crystal; method; remark; ΔE_diss(0 K) [eV]
splitting of a free ReO2Cl molecule into neutral ReOCl and O fragments; CCSD(T)//ωB97X-D3(BJ); "not checked against measurements; some of this molecule's thresholds have a large triples correction"; 6.84